Calculated properties

With PBEsol, we obtain for Nb substituting for Pd in B2 PdCu [Pm-3m] (1 in 16) a ΔE_sub of -0.30 eV.